First-principles data

Calculations on the (001) surface of Pb2SnS3 (Pmmn) (11.8 Å thick film) with GGA-PBEsol yield an average distance from each atom to its closest neighbor of 2.686 Å, a slab thickness between the outermost nuclei of 8.749 Å and a shortest interatomic distance of 2.598 Å.

Calculations on the (010) surface of Hf3BSe3 (P21/m) (7.1 Å film) with r²SCAN yield an average distance from each atom to its closest neighbor of 2.388 Å, a slab thickness between the outermost nuclei of 6.596 Å and a shortest interatomic distance of 2.216 Å.

Calculations on the (010) surface of IrCo5 (Cm) (5.1 Å thick film) with GGA-PBEsol yield an average distance from each atom to its closest neighbor of 2.376 Å, a slab thickness between the outermost nuclei of 3.811 Å and a shortest interatomic distance of 2.327 Å.

With r²SCAN, we obtain for the (101) surface of cuprous oxide (Cu2O) (P43212) (7.0 Å thick film) an average distance from each atom to its closest neighbor of 1.859 Å, a slab thickness between the outermost nuclei of 5.872 Å and a shortest interatomic distance of 1.804 Å.

Calculations on the (100) surface of YB2C (Pbam) (13.4 Å film) with r²SCAN yield an average distance from each atom to its closest neighbor of 1.825 Å, a slab thickness between the outermost nuclei of 12.52 Å and a shortest interatomic distance of 1.501 Å.

Calculations on the (11-20) surface of TaMoSi2C4 (P3m1) (6.3 Å thick film) with r²SCAN yield an average distance from each atom to its closest neighbor of 1.881 Å, a slab thickness between the outermost nuclei of 4.945 Å and a shortest interatomic distance of 1.763 Å.

Calculations on the (110) surface of Rb2LaOsO6 (Fm-3m) (12.1 Å thick film) with r²SCAN yield an average distance from each atom to its closest neighbor of 2.120 Å, a slab thickness between the outermost nuclei of 11.44 Å and a shortest interatomic distance of 1.764 Å.

Calculations on the (110) surface of In2PSb (I-42d) (6.6 Å thick film) with HSE yield an average distance from each atom to its closest neighbor of 2.605 Å, a slab thickness between the outermost nuclei of 5.177 Å and a shortest interatomic distance of 2.509 Å.

Calculations on the (0001) surface of Co2Ni3Cu (P-3m1) (12.1 Å thick film) with r²SCAN yield an average distance from each atom to its closest neighbor of 2.445 Å, a slab thickness between the outermost nuclei of 10.29 Å and a shortest interatomic distance of 2.430 Å.

Calculations on the (100) surface of Hg3STe2 (Imm2) (4.5 Å thick film) with r²SCAN yield an average distance from each atom to its closest neighbor of 2.590 Å, a slab thickness between the outermost nuclei of 3.005 Å and a shortest interatomic distance of 2.485 Å.

Calculations on the (010) surface of Mg6InBi5 (P-1) (19.6 Å film) with GGA-PBEsol yield an average distance from each atom to its closest neighbor of 2.989 Å, a slab thickness between the outermost nuclei of 18.02 Å and a shortest interatomic distance of 2.931 Å.

With r²SCAN, we obtain for the (001) surface of RuPd2NiGe2 (P42/nmc) (12.7 Å thick film) an average distance from each atom to its closest neighbor of 2.466 Å, a slab thickness between the outermost nuclei of 10.56 Å and a shortest interatomic distance of 2.415 Å.

With GGA-PBEsol, we obtain for the (11-20) surface of Ni7Cu2 (P-31m) (8.5 Å thick film) an average distance from each atom to its closest neighbor of 2.394 Å, a slab thickness between the outermost nuclei of 7.513 Å and a shortest interatomic distance of 2.356 Å.

Calculations on a 2D slab of 3R-tungsten disulfide (2 ML) with r2SCAN+D3(BJ) yield an average distance from each atom to its closest neighbor of 2.406 Å, a z_max − z_min of the atomic positions of 9.340 Å and an avg. interlayer spacing of 6.217 Å.

With HSE, we obtain for the (11-20) surface of Cd3Hg2Se5 (R3m) (4.3 Å film) an average distance from each atom to its closest neighbor of 2.575 Å, a slab thickness between the outermost nuclei of 2.614 Å and a shortest interatomic distance of 2.572 Å.

With r²SCAN, we obtain for the (11-20) surface of Au2SbTe (R-3m) (8.1 Å thick film) an average distance from each atom to its closest neighbor of 2.763 Å, a slab thickness between the outermost nuclei of 6.122 Å and a shortest interatomic distance of 2.702 Å.

With GGA-PBEsol, we obtain for a thin film exposing the (001) face of silver chloride (AgCl) (approximately 8 Å thick, with Rb on the outermost Ag sites) an average distance from each atom to its closest neighbor of 2.782 Å, a z_max − z_min of the atomic positions of 7.509 Å and a first-neighbor distance from a substitutional site to the film's host atoms of 2.915 Å.

With GGA-PBEsol, we obtain for a thin film exposing the (001) face of Pd6NiAl2 (~12 Å thick ({110} of the parent tetragonal lattice), outermost Al replaced by Mg) an average distance from each atom to its closest neighbor of 2.521 Å, a z_max − z_min of the atomic positions of 10.54 Å and a first-neighbor distance from a substitutional site to the film's host atoms of 2.618 Å.

With r²SCAN, we obtain for the (101) surface of CoPt4Ni (P4/mmm) (10.5 Å thick film) an average distance from each atom to its closest neighbor of 2.560 Å, a slab thickness between the outermost nuclei of 9.592 Å and a shortest interatomic distance of 2.511 Å.

With r²SCAN, we obtain for the (111) surface of Y6In2N (Fm-3m) (22.1 Å thick film) an average distance from each atom to its closest neighbor of 2.603 Å, a slab thickness between the outermost nuclei of 19.76 Å and a shortest interatomic distance of 2.348 Å.

Calculations on the (11-20) surface of GaBN2 (P3m1) (8.6 Å thick film) with HSE yield an average distance from each atom to its closest neighbor of 1.600 Å, a slab thickness between the outermost nuclei of 7.501 Å and a shortest interatomic distance of 1.435 Å.

With GGA-PBEsol, we obtain for the (11-20) surface of Co3Ni2Ag (P-6m2) (7.6 Å thick film) an average distance from each atom to its closest neighbor of 2.392 Å, a slab thickness between the outermost nuclei of 7.296 Å and a shortest interatomic distance of 2.329 Å.

With r²SCAN, we obtain for the (10-10) surface of Sc2RuAl3 (P63/mmc) (13.7 Å thick film) an average distance from each atom to its closest neighbor of 2.738 Å, a slab thickness between the outermost nuclei of 12.28 Å and a shortest interatomic distance of 2.582 Å.

With r²SCAN, we obtain for the (001) surface of CoCu3Sn6 (P21/c) (13.7 Å film) an average distance from each atom to its closest neighbor of 2.564 Å, a slab thickness between the outermost nuclei of 13.11 Å and a shortest interatomic distance of 2.408 Å.

With r²SCAN, we obtain for the (101) surface of HfNb2N (P4/nmm) (9.3 Å thick film) an average distance from each atom to its closest neighbor of 2.305 Å, a slab thickness between the outermost nuclei of 8.085 Å and a shortest interatomic distance of 2.058 Å.

With r²SCAN, we obtain for the (100) surface of YNiSiN (P4/nmm) (3.6 Å thick film) an average distance from each atom to its closest neighbor of 2.002 Å, a slab thickness between the outermost nuclei of 2.285 Å and a shortest interatomic distance of 1.794 Å.

With r²SCAN, we obtain for the (11-20) surface of SrCa2Zn2Ga2 (R-3m) (9.0 Å film) an average distance from each atom to its closest neighbor of 2.764 Å, a slab thickness between the outermost nuclei of 7.151 Å and a shortest interatomic distance of 2.490 Å.

Calculations on the (100) surface of Mo2RuNi (I4/mmm) (5.7 Å thick film) with r²SCAN yield an average distance from each atom to its closest neighbor of 2.606 Å, a slab thickness between the outermost nuclei of 3.688 Å and a shortest interatomic distance of 2.576 Å.

With GGA-PBEsol, we obtain for the (11-20) surface of Sr2Ag2PBi (P3m1) (4.6 Å thick film) an average distance from each atom to its closest neighbor of 2.769 Å, a slab thickness between the outermost nuclei of 3.685 Å and a shortest interatomic distance of 2.551 Å.

With r²SCAN, we obtain for the (010) surface of Sc2Fe2CSn2 (C2/m) (8.4 Å thick film) an average distance from each atom to its closest neighbor of 2.193 Å, a slab thickness between the outermost nuclei of 7.054 Å and a shortest interatomic distance of 1.805 Å.

With r²SCAN, we obtain for the (100) surface of Rh3Ga (Pmmn) (4.4 Å thick film) an average distance from each atom to its closest neighbor of 2.605 Å, a slab thickness between the outermost nuclei of 2.371 Å and a shortest interatomic distance of 2.582 Å.

Calculations on the (100) surface of Au8Ag3 (C2/m) (13.2 Å film) with r²SCAN yield an average distance from each atom to its closest neighbor of 2.846 Å, a slab thickness between the outermost nuclei of 12.47 Å and a shortest interatomic distance of 2.771 Å.